We ran r²SCAN on the (100) surface of Rb2HgSn [Cmcm] and found that its ionization energy is 1.72 eV.
When the (110) surface of cubic BaBiO3 [Fm-3m] is calculated with r²SCAN, the ionization energy is 5.00 eV.
When the (100) Re1 S1 Se1 surface [P-1] is calculated with r²SCAN+rVV10, the ionization energy is 5.51 eV.
When the (100) Na7 O6 V1 surface [Pna21] is calculated with r²SCAN, the ionization energy is 3.03 eV.
When the (110) Al2 Cu1 N4 P1 surface [Pmn21] is calculated with r²SCAN, the ionization energy is 4.71 eV.
We ran r²SCAN+rVV10 on the (110) Ba1 Cd1 Sn1 Te4 surface [Ama2] and found that its ionization energy is 5.60 eV.
When the (100) surface of Cu2RhIrRe2S8 [I-42m] is calculated with r²SCAN, the ionization energy is 4.81 eV.
When the (10-10) surface of Mg2Fe3SbO9 [P63/mcm] is calculated with r²SCAN+U, the ionization energy is 5.05 eV.
We ran r²SCAN on the (110) half-Heusler LiCaAs surface and found that its ionization energy is 4.11 eV.
We ran r²SCAN on the (101) Bi1 O4 P1 surface [I41/a] and found that its ionization energy is 6.33 eV.
We ran r²SCAN+U on the (10-10) Fe2 Ge3 H3 K1 O11 surface [P63/m] and found that its ionization energy is 6.11 eV.
When the (110) Ca1 Na1 Sb1 surface [P4/nmm] is calculated with r²SCAN, the ionization energy is 3.29 eV.
When the (210) surface of rock-salt SnS [Fm-3m] is calculated with r²SCAN+rVV10, the ionization energy is 4.36 eV. In experiments on SnS (Pnma), the ionisation energy is 4.71 eV (single crystal, 300 K, XPS).
We ran r²SCAN+U on the (010) surface of SrMn3O4 [Cc] and found that its ionization energy is 3.01 eV.
When the (110) surface of gamma-SeO2 [Pmc21] is calculated with r²SCAN+rVV10, the ionization energy is 7.53 eV.
When the (010) Al1 Cd1 Sb1 Se1 surface [Pca21] is calculated with r²SCAN+rVV10, the ionization energy is 5.08 eV.